## melt-quenched amorphous Y2O3–HfO2–TiO2 (37 mol% Y2O3, 46.6 mol% HfO2, 16.4 mol% TiO2)
r²SCAN+rVV10 results
remark: a learned potential made the glass; this method failed its lab check; its conductivities tend to be low
Allen-Feldman thermal conductivity at 100 K: 0.437 W/m·K
Allen-Feldman thermal conductivity at 150 K: 0.604 W/m·K
Allen-Feldman thermal conductivity at 200 K: 0.724 W/m·K
Allen-Feldman thermal conductivity at 250 K: 0.808 W/m·K
Allen-Feldman thermal conductivity at 400 K: 0.936 W/m·K
Allen-Feldman thermal conductivity at 500 K: 0.975 W/m·K

## melt-quenched amorphous HfO2–Al2O3–ZrO2–BaO (65.2 mol% HfO2, 8.7 mol% Al2O3, 17.4 mol% ZrO2, 8.7 mol% BaO)
r²SCAN+rVV10 results
remark: a learned potential made the glass; this method failed its lab check; its conductivities tend to be low
Allen-Feldman thermal conductivity at 600 K: 0.918 W/m·K

## amorphous Si65Al21B14 oxide
r²SCAN+rVV10 results
remark: a learned potential made the glass; the cells have voids; this method failed its lab check; its conductivities tend to be low
Allen-Feldman thermal conductivity at 600 K: 1.06 W/m·K

## amorphous Si69H31 at 1.891 g/cm³
r²SCAN+rVV10 results
remark: a learned potential made the glass; this method failed its lab check; its conductivities tend to be low
Allen-Feldman thermal conductivity at 100 K: 0.308 W/m·K
Allen-Feldman thermal conductivity at 150 K: 0.391 W/m·K
Allen-Feldman thermal conductivity at 200 K: 0.440 W/m·K
Allen-Feldman thermal conductivity at 250 K: 0.471 W/m·K
Allen-Feldman thermal conductivity at 400 K: 0.513 W/m·K
Allen-Feldman thermal conductivity at 500 K: 0.525 W/m·K

## amorphous Si63Ba37 oxide
r²SCAN+rVV10 results
remark: a learned potential made the glass; this method failed its lab check; its conductivities tend to be low
Allen-Feldman thermal conductivity at 600 K: 0.608 W/m·K

## melt-quenched amorphous B21H12Si67 (2.285 g/cm3)
r²SCAN+rVV10 results
remark: a learned potential made the glass; this method failed its lab check; its conductivities tend to be low
Allen-Feldman thermal conductivity at 600 K: 0.736 W/m·K

## melt-quenched amorphous In2O3-ZnO-SnO2 (molar ratio 53.8:30.8:15.4)
r²SCAN+rVV10 results
remark: a learned potential made the glass; this method failed its lab check; its conductivities tend to be low
Allen-Feldman thermal conductivity at 100 K: 0.443 W/m·K
Allen-Feldman thermal conductivity at 150 K: 0.580 W/m·K
Allen-Feldman thermal conductivity at 200 K: 0.674 W/m·K
Allen-Feldman thermal conductivity at 250 K: 0.739 W/m·K
Allen-Feldman thermal conductivity at 400 K: 0.834 W/m·K
Allen-Feldman thermal conductivity at 500 K: 0.862 W/m·K

## melt-quenched amorphous Te48Ge28Se24
r²SCAN+rVV10 results
remark: a learned potential made the glass; this method failed its lab check; its conductivities tend to be low
Allen-Feldman thermal conductivity at 600 K: 0.131 W/m·K

## melt-quenched amorphous Ge35Te35Sn15Se15
r²SCAN+rVV10 results
remark: a learned potential made the glass; this method failed its lab check; its conductivities tend to be low
Allen-Feldman thermal conductivity at 100 K: 0.167 W/m·K
Allen-Feldman thermal conductivity at 150 K: 0.175 W/m·K
Allen-Feldman thermal conductivity at 200 K: 0.178 W/m·K
Allen-Feldman thermal conductivity at 250 K: 0.179 W/m·K
Allen-Feldman thermal conductivity at 400 K: 0.181 W/m·K
Allen-Feldman thermal conductivity at 500 K: 0.181 W/m·K

## melt-quenched amorphous Te55Sb34In11
r²SCAN+rVV10 results
remark: a learned potential made the glass; this method failed its lab check; its conductivities tend to be low
Allen-Feldman thermal conductivity at 100 K: 0.149 W/m·K
Allen-Feldman thermal conductivity at 150 K: 0.155 W/m·K
Allen-Feldman thermal conductivity at 200 K: 0.157 W/m·K
Allen-Feldman thermal conductivity at 250 K: 0.158 W/m·K
Allen-Feldman thermal conductivity at 400 K: 0.160 W/m·K
Allen-Feldman thermal conductivity at 500 K: 0.160 W/m·K